| compound | theory | remark | segregation energy relative to the same defect in bulk CuAl$_{2}$ (negative = favourable) [eV] |
|---|---|---|---|
| diffusion of the pair of substitutional Si and a vacancy on Al sites along the (112)[1-10] symmetric tilt grain boundary in θ-CuAl2 | r2SCAN | not checked against measurements; the defect's lowest form includes an antisite, and might come apart | -1.13 |